Calculated properties

* Si0.5Ge0.5(100)-(2×1), with one Cl on each dimer atom, one impact of a neutral 35 eV Ar atom, incident along the normal, aimed at a point 0.1 Å from the middle of the widest gap between the top atoms, on a line that passes 1.85 Å from Ge 1.2 Å below the top and 0.23 Å from Ge 2.5 Å below the top, slab at 0 K: r2SCAN molecular dynamics (remark: one trajectory, not a mean) closest approach of the projectile to any Cl atom 2.64 Å, closest approach of the projectile to any Ge atom 1.46 Å, closest approach of the projectile to any Si atom 3.20 Å, greatest recoil energy of any of the slab's Si atoms 1.05 eV, greatest recoil energy of any of the slab's Ge atoms 20.50 eV, greatest recoil energy of any of the slab's Cl atoms 0.16 eV